crystal & symmetry & functional & mass that the first step gives off as O2 [%] \\
\hline
Y3U2O10 & C2/m & r²SCAN+U & 0.7 \\
Cd2TeO5 & P21/c & r²SCAN & 1.5 \\
Ti3O5 & C2/m & r²SCAN+U & 3.6 \\
brownmillerite GaMnSr$_{2}$O$_{5}$ & - & r²SCAN & 3.4 \\
IrMnO$_{4}$ & Cmmm & r²SCAN & 10.3 \\
V$_{4}$Si$_{4}$O$_{13}$ & P$\bar{1}$ & r²SCAN+U & 3.2 \\
SrGaIrO6 & P312 & r²SCAN & 3.1 \\
ilmenite-type MgSnO3 & R-3 & HSE06 & 8.4 \\
IrFeO$_{4}$ & I4$_{1}$md & r²SCAN & 1.5 \\
Sn$_{2}$La$_{5}$O$_{12}$ & C2/m & r²SCAN & 0.7 \\
Ti$_{2}$BaO$_{5}$ & Pnma & r²SCAN+U & 2.0 \\
GaPtO$_{4}$ & I4$_{1}$md & r²SCAN & 2.4 \\